Computed values

amorphous InGaZnO₄ cooled from the melt at 3 K/ps, O atom (bonded to 4 In at 2.16 to 2.40 Å), melt-quench model no. 3, without defects by r²SCAN with semicore states (remark: such values missed their lab check; a learned potential made the glass) -> ¹⁷O quadrupole coupling C_Q (eQV_zz/h) 1.30 MHz
aqueous cleavage of the Si-Si bond of Si(SiH3)(PH2)(OH)-SiH3 (a cluster model of silicon with phosphorus) by F⁻, microsolvated by 3 extra waters, 1 mol/L etchant, associative route by PBE0-D3(BJ)/SMD//B3LYP-D4 (remark: this method missed its lab check) -> Gibbs energy of activation at 25 °C taken as the largest increase from the reactants or any preceding minimum 73.5 kJ/mol, base-10 logarithm of the per-bond Eyring rate in s⁻¹ at 25 °C and an etchant concentration of 1 mol L⁻¹ -0.1
otherwise H-passivated Si(001)-2×1 surface with rebonded SB steps, reaction CH3* + H* → CH4(g) (recombinative desorption) at the two atoms of the upper terrace's last dimer (Si-CH3 and Ge-H), 4.73 nm² slab cell by transition-state theory on HSE06-D3(BJ)//r²SCAN+rVV10 with a CCSD(T) cluster correction (remark: r2SCAN+rVV10 missed its lab check on barriers) -> log₁₀ of the first-order rate constant for barrier crossing at 400 °C, in s⁻¹ -6.7, log₁₀ of the first-order rate constant for barrier crossing at 600 °C, in s⁻¹ -2.0, log₁₀ of the first-order rate constant for barrier crossing at 800 °C, in s⁻¹ 0.9, log₁₀ of the first-order rate constant for barrier crossing at 1000 °C, in s⁻¹ 2.9
Si dangling bond (backed by two O and one Ge) near the interface of SiO2 on Ge(001), z = 1.1 Å into amorphous SiO₂, with z = 0 at interface 2 by HSE06 (remark: one site in one model; one charge is only metastable; a nearby site is lower; a lower state of another sort isn't counted; this method missed its lab check) -> thermodynamic transition level ε(+1/0) relative to the Ge valence band maximum 1.22 eV, thermodynamic transition level ε(0/-1) relative to the Ge valence band maximum 0.93 eV
HCO adsorbed on C54-TiSi₂(111) with Si termination by rev-vdW-DF2 (remark: some starts fell apart, so it may be short-lived) -> net adsorbate charge (Bader partitioning of the electron density) -1.73 e, adsorption-induced work function shift Δφ for a surface area of 1.36 nm² per adsorbate -0.05 eV, maximum harmonic vibrational wavenumber of the adsorbate 3049 cm^-1
a-SiO₂/a-InGaZnO₄ stack, O vacancy (charge +2; 3.0 Å into the amorphous SiO2 from the interface; nearest its centre are O at 2.5 Å, O at 2.6 Å and Si at 2.7 Å) in a stack by PBEsol on HSE06 geometries (remark: atoms' shifts narrowly missed their lab check; one small model of the interface; includes a wider rearrangement of the stack; atoms move off their sites) -> O 1s ΔBE due to the defect (initial state, single atom, r = 2.5 Å from the defect centre) 0.49 eV, O 1s ΔBE due to the defect (initial state, single atom, r = 2.6 Å from the defect centre) 0.65 eV, Si 2p ΔBE due to the defect (initial state, single atom, r = 2.7 Å from the defect centre) 0.27 eV, O 1s ΔBE due to the defect (initial state, single atom, r = 2.8 Å from the defect centre) 0.67 eV, defect-induced chemical shift of the oxygen 1s binding energy (initial state, one atom, lower-valued of 2 environments at 2.9 Å from the defect centre) 1.09 eV, change in O 1s binding energy on introducing the defect (initial-state model, single atom, higher in value of 2 kinds of site 2.9 Å from the defect centre) 1.34 eV
gaseous GeH3(OtBu)⁻, doublet, anion of: (tert-butoxy)germane by ωB97X-D3(BJ) (remark: the ion is at best metastable) -> Ge partial atomic charge (Hirshfeld) -0.03 e, lowest net charge from Hirshfeld population analysis on any single-atom H ligand of the central Ge -0.19 e, Hirshfeld charge of the most positive terminal H attached to the central Ge -0.13 e, OtBu Hirshfeld charge -0.52 e, integrated spin density on the Ge atom (Hirshfeld partitioning) 0.55, lowest integrated spin density of one terminal H on the central Ge (Hirshfeld partitioning) 0.01
O atom occupying a grain-boundary interstice in hcp Ru, asymmetric 22° boundary, (10 -9 -1 7)/(5 -11 6 7), number 26 of 136 candidate sites, most stable first, ranked by a machine-learned force field, solute areal density 0.84 nm⁻² by LAK + Landauer transport (remark: the same calculation in r2SCAN missed its lab check on pure metals' clean boundaries; the solute changed the boundary's structure) -> increase in resistance-area product over the clean boundary -0.012 fΩ m², specific resistance 0.652 fΩ m², average reflection probability R for electrons incident from the (10 -9 -1 7) grain 50.3 %, average reflection probability R for electrons incident from the (5 -11 6 7) grain 51.5 %, Landauer conductance per unit cross-sectional area 0.7815 ×10¹⁵ S/m²